Calculated properties

- Al-substituted Mo site at the tetragonal MoSi2(110)–bcc Ta(110) coincidence-lattice interface, one solute atom per 1.06 nm², matched at 3:7 surface cells, rotated by 24.7°, Ta strained by 1.4% and -3.1%: r2SCAN meta-GGA (remark: not checked against measurements; an idealized interface, with no sites tried inside the Ta; the conductor would break within itself first) ΔE_FS of a substitutional solute, bulk MoSi2 site to MoSi2 fracture surface (negative if bound) -3.28 eV